Calculated properties

Crystal	Symmetry	Functional	ε(0)
orthorhombic Lu2W3O12	-	r2SCAN	6.2
monoclinic Cd2Cl3	C2/m	r2SCAN+rVV10	6.6
orthorhombic HfNCl	Pmmn	r2SCAN+D4	14.8
trigonal Tl2SnAs2Se6	P-3	r2SCAN+rVV10	18.2